SnTiS2Te2 (P3m1), neutral Te_S (next to 3 Sn), 24-atom host supercell, chemical potentials taken from the elemental phases / PBEsol (remark: doubtful: it includes the strain energy of another functional's geometry) / defect formation enthalpy ΔHf: 0.67 eV
bcc Fe, Ag_Fe, on 1 of 32 sublattice sites / PBE (remark: doubtful) / total magnetization of the cell: 71.07 μB
TaAlO4(110) (C2/m), 7.2 Å thick film / LDA (remark: doubtful: it includes the strain energy of another functional's geometry) / surface formation energy: 1.14 J/m^2
Ti2CN(010) (C2/m), 4.5 Å thick film / PBE (remark: doubtful: it includes the strain energy of another functional's geometry) / surface formation energy: 3.43 J/m^2
TiSiC2 (P63mc) / PBEsol / lattice constant a: 3.221 Å / cell length c: 10.27 Å / ρ_calc: 3.599 g/cm³ / mean nearest-neighbour (NN) spacing: 1.912 Å / shortest interatomic distance d_min: 1.876 Å
diamond (C), P_C, on 1 of 54 sublattice sites / LDA / computed largest gap near EF: 3.789 eV / computed highest occupied to lowest unoccupied eigenvalue gap: 0.000 eV; vs experimental value: undoped C (diamond, Fd-3m): band gap 5.48 eV (CVD)
GaInSe2 (R3m), two-dimensional crystal, 3-layer slab / LDA / computed smallest direct gap: 0.817 eV
WMoPb2O8 (I-4) / PBE / mh* (harmonic average over directions): 1.551 m0 / Voigt–Reuss–Hill shear modulus: 22.94 GPa / VRH Young's modulus: 61.59 GPa / ω_max(Γ) of the simulation cell: 888.3 cm^-1 / formation energy referenced to the I41/a phases of PbWO4 and PbMoO4: 0.131 meV per atom / Poisson's ratio (Voigt–Reuss–Hill average): 0.343
Al3Cu2(10-11) (R-3m), 4.9 Å thick film / r2SCAN (remark: doubtful) / D(E) averaged from about 0.2 eV below to about 0.2 eV above EF: 0.266 states/eV per atom
L11 PtCu (R-3m), (10-10) surface, 3.9 Å film / PBE / surface formation energy: 1.70 J/m^2
Ga3InSe3S (P3m1), Hg_In, on 1 of 4 sublattice sites / LDA / computed largest gap near EF: 0.339 eV / computed highest occupied to lowest unoccupied eigenvalue gap: 0.000 eV
CoRh(11-20) (R-3m), 6.5 Å thick film / PBEsol / D(E) averaged from about 0.2 eV below to about 0.2 eV above EF: 1.401 states/eV per atom / spin polarisation near the Fermi level: -30.71 % / largest atomic spin magnetic moment: 2.031 μB
Ga2In3Sb2As3 (Cm), neutral H_i, 30-atom host supercell, chemical potentials taken from the elemental phases / LDA (remark: doubtful: it includes the strain energy of another functional's geometry) / defect formation enthalpy ΔHf: 0.32 eV
fcc La (Fm-3m), (311) surface, 10.8 Å film / PBEsol / mean nearest-neighbour (NN) spacing: 3.505 Å / z_max − z_min of the slab's atomic positions: 8.882 Å / shortest interatomic distance d_min: 3.483 Å
Sn2NiPdZr2 (R3m), neutral Sn_Ni, 24-atom host supercell, chemical potentials taken from the elemental phases / MACE-MPA-0 (machine-learned potential) / defect formation enthalpy ΔHf: 3.43 eV
TiHfN2(110) (P4/mmm), 4.4 Å thick film / LDA (remark: doubtful: it includes the strain energy of another functional's geometry) / surface formation energy: 1.81 J/m^2